DFT results

formula	space group	case	theory	remark	result	measured
TiVMo2N4	P3m1, #156	-	PBEsol	-	formation energy from the elements -1.03 eV/atom	-
Cr3Au5	Cmmm, #65	-	r2SCAN	not the ground state	density of electronic states g(E) within roughly 0.4 eV on either side of the Fermi level 0.568 states/eV per atom; spin polarization near EF 43.95 %; polycrystalline shear modulus in the Voigt-Reuss-Hill approximation 30.55 GPa; E_Hill 84.66 GPa; maximum atom-resolved spin moment 3.997 μ_B; Poisson's ratio νH in the Hill approximation 0.386	-
Pt2CuZn	I4/mmm, #139	-	PBEsol	-	c13 193.2 GPa; c33 228.6 GPa; c44 101.1 GPa; Poisson's ratio νH in the Hill approximation 0.355; isotropic aggregate VP 4.389 km s⁻¹; polycrystalline shear wave velocity 2.080 km s⁻¹	-
Ti3Ta2NbGe4	Amm2, #38	-	r2SCAN	-	average distance between Nb and its 4 nearest neighbours 2.681 Å	-
IrCuO4(110)	I41md, #109	film 4.4 angstroms in thickness	HISS	-	ionization potential (IP) 8.42 eV	-
NbW2Mo	Immm	(010) surface, 4.5 Å film	r2SCAN	-	⟨dNN⟩ 2.615 Å; z_max − z_min of the slab's atomic positions 2.409 Å; shortest nearest-neighbor distance 2.554 Å	-
La2PdGa(110)	P4/mmm, #123	film 5.1 angstroms in thickness	PBEsol	-	workfunction 2.62 eV	-
low cristobalite (SiO2)	-	(001) slab, film 8.8 angstroms in thickness	HSE06	-	calculated bandgap energy 5.44 eV	bulk SiO2 (quartz, P3121): band gap 9.0 eV (approximate)
ZrSHCl	R3m	-	r2SCAN+D3(BJ)	-	calculated largest spacing between adjacent energy levels near the Fermi level 2.455 eV; calculated energy separation between the highest filled and lowest empty states 2.455 eV	-
PbCd7S8	Amm2	-	r2SCAN	-	unit-cell parameter a 8.453 Å; b 8.436 Å; unit-cell parameter c 11.90 Å	-
TaCoAl5	P4/mmm, #123	neutral tantalum vacancy (VTa), simulation box of 28 atoms	HSE12s	-	density of electronic states g(E) within roughly 0.4 eV on either side of the Fermi level 0.293 states/eV per atom	-
NbReS2Te2(110)	Imm2, #44	film 5.1 angstroms in thickness	PBEsol	-	surface energy per unit area 0.62 J m⁻²	-
Ga8PAs7	R3, #146	silicon substitutional on gallium (SiGa) (site 2 of 4), 1-in-16 replacement	HSE06	-	calculated energy separation between the highest filled and lowest empty states 0.000 eV	-
RbCl2F	P4/mmm, #123	-	WC	-	calculated direct band gap 2.131 eV	-
Mg3In2Ga3	C2/m, #12	-	r2SCAN	-	density of electronic states g(E) within roughly 0.4 eV on either side of the Fermi level 0.358 states/eV per atom	-
ZrTe	-	bromine substitutional on tellurium (BrTe) in a sheet, 1-in-18 replacement	LDA	doubtful: it includes the strain energy of another functional's geometry	substitution energy 0.14 eV	-
Ru4Pt3	I4/mmm, #139	neutral ruthenium antisite on the platinum site (RuPt) (next to 8 Pt and 4 Ru), simulation box of 35 atoms	r2SCAN	-	density of electronic states g(E) within roughly 0.4 eV on either side of the Fermi level 0.902 states/eV per atom	-
BaMnCO3F2	P63/m	neutral Mn vacancy, 48-atom cell	r2SCAN	-	net spin magnetisation per cell 23 μ_B; maximum atom-resolved spin moment 4.183 μ_B	-
K2VBr6	-	(111) surface slab, slab thickness of about 12 Å, surface indexed in the ordered cell	HSE06	doubtful	calculated bandgap energy 1.67 eV	-
Cd4ZnS4Se	Imm2	-	r2SCAN	-	unit-cell parameter a 4.105 Å; b 4.105 Å; unit-cell parameter c 29.38 Å	-
Pd3Au(100)	I4/mmm, #139	film 5.9 angstroms in thickness	r2SCAN+SOC	doubtful: it includes the strain energy of another functional's geometry	surface energy per unit area 1.66 J m⁻²	-
Ag2SnSbTe4	P2/m, #10	neutral tellurium antisite on the antimony site (TeSb), simulation box of 32 atoms	r2SCAN	-	density of electronic states g(E) within roughly 0.4 eV on either side of the Fermi level 0.296 states/eV per atom	-
Zr2MoRh	Fm-3m, #225	-	r2SCAN-L	-	density of electronic states g(E) within roughly 0.2 eV on either side of the Fermi level 0.804 states/eV per atom; avg. Fermi velocity vF 3.855 10⁵ m/s	-
Sr2Cu3O5	Cmmm, #65	indium substitutional on copper (InCu) (site 1 of 2), 1-in-12 replacement	PBEsol+D3(BJ)	doubtful: it includes the strain energy of another functional's geometry	substitution energy -0.96 eV	-
Pd4Pt2Ge3	Amm2, #38	-	r2SCAN+SOC	-	density of electronic states g(E) within roughly 0.4 eV on either side of the Fermi level 0.230 states/eV per atom	-
TaNb2Mo3(110)	P4/mmm, #123	film 9.0 angstroms in thickness	r2SCAN	-	workfunction 4.50 eV	-
Sc4FeCo3	I4/mmm, #139	rhodium substitutional on cobalt (RhCo) (site 1 of 2), 1-in-12 replacement	HSE06	-	substitution energy -2.00 eV	-
Mg5Ni3O8	R-3m, #166	neutral magnesium vacancy (VMg) (site 3 of 3), simulation box of 32 atoms	PBEsol+DMFT	-	largest long-lived d-shell local moment in the paramagnetic state 1.880 μ_B; maximum equal-time d-shell moment 1.911 μ_B	-
SrB2F8	C2/m	Al substituting for B, 1 in 8	HSE06	-	calculated largest spacing between adjacent energy levels near the Fermi level 10.28 eV; calculated energy separation between the highest filled and lowest empty states 10.28 eV	-
Pt2Se3Te	Pm, #6	-	r2SCAN+D3(BJ)+SOC	-	density of electronic states g(E) within roughly 0.4 eV on either side of the Fermi level 0.288 states/eV per atom	-
CaYAuGe	F-43m, #216	-	PBEsol	-	min. optical phonon freq. at Γ (imag. as negative) 63.67 cm⁻¹	-
Sc3As2Se	Immm	(010) surface, 10.8 Å film	r2SCAN	-	workfunction 3.50 eV	-